PET-OMat-S (machine-learned potential) gives V_Al⁰ (next to 2 As, 1 P and 1 Sb) in GaAl₃PSbAs₂ [Amm2, no. 38] (32-atom cell, from the pure elements) a formation enthalpy of 2.8 eV.
PET-OMAD-S (machine-learned potential) predicts that the (112̄0) facet of Mg₄TeSe₃ [R3m, no. 160] (8.7 Å film) has a surface energy of 0.4 J/m2.
r2SCAN+D4 predicts that monoclinic NaOH [P2₁/m, no. 11] has a calculated largest energy gap near the Fermi level of 3.752 eV and a calculated gap between the highest occupied and lowest unoccupied levels of 3.752 eV.
MACE-MPA-0 (machine-learned potential) gives Zn2SeTe [P3m1] an elastic stiffness constant C44 of 18.31 GPa.
SevenNet-0 (machine-learned potential) gives V_Ir⁰ in TiIrO₄ [Cmmm, no. 65] (24-atom cell, from the pure elements) a formation enthalpy of 3.0 eV.
DFT (PBE) predicts that Hf₃ZrO₈ [I4̄2m, no. 121] (remark: doubtful: it includes the strain energy of another functional's geometry) has a heat of formation of -3.5 eV/atom.
PBEsol+D3(BJ) predicts that the (110) facet of Nowotny–Juza LiCdAs (4.5 Å film) has an EA of 3.4 eV.
MACE-MPA-0 (machine-learned potential) predicts that Ta₂MoCo [Fm3̄m, no. 225] (remark: without LO-TO splitting) has a highest optical phonon frequency at Γ of 230 cm⁻¹.
DFT (PBEsol) predicts that Bi4Sb3As [R3m] has a theoretical density of 8.455 g/cc, a ⟨d_NN⟩ of 2.916 Å, a length of lattice vector a of 8.742 Å, a cell parameter along the c axis of 11.36 Å, an average bond length from Sb to its 6 closest atoms of 3.169 Å and an average bond length from As to its 6 closest atoms of 3.166 Å.
optB88-vdW predicts that a sheet of GeBiInTe4 [R3m] (1 layer) has a cleavage energy E_cl of 0.4 J/m2.
optB88-vdW predicts that the (11-20) surface of MoRuN2 [P63/mmc] (4.3 Å film) has an electronic density of states near the Fermi level (within about 0.2 eV) of 0.798 states/eV per atom.
r2SCAN meta-GGA gives a neutral Mo vacancy in Mo2GaC MAX phase [P63/mmc] (32-atom cell, from the pure elements) a formation enthalpy of 1.1 eV.